First-principles data

PBEsol ΔSCF on r2SCAN+rVV10 geometries gives a surface Ru atom (bonded to 9 Ru, and to F of the adsorbate; level with the adsorbate-free surface's top heavy atom; one of 4 alike) beside intact adsorbed MoF6 on clean Ru(0001) (surface concentration Γ = 0.99 nm⁻²) (remark: its lab check passed, but had no case like this; at best metastable, as a reacted form is lower) a Ru 3d5/2 core-electron binding energy (CEBE) from EF on a scale anchored to one measured line of 279.81 eV and a ΔBE(Ru 3d5/2) vs. the substrate peak of -0.18 eV.

RPBE ΔSCF on r2SCAN+rVV10 geometries predicts that a surface Ru atom (bonded to H, 6 Al and 4 Ru; level with the adsorbate-free surface's top heavy atom) beside reacted RuCp2 (split into C10H9Ru (on Al and Ru) and H (on Ru)) on bare RuAl(110) (coverage 1.00 per nm²) (remark: its lab check passed, but had no case like this; its calibration, in a metal, may not carry over; other products may be lower) has a Ru 3d5/2 core-electron binding energy (CEBE) from EF on a scale anchored to one measured line of 278.63 eV.